DFT results

monoclinic Ba2H7Re (Cm) by r2SCAN => minimum distance from Re to its nearest neighbors 1.683 Å, maximum distance from Re to its first-shell neighbors 1.790 Å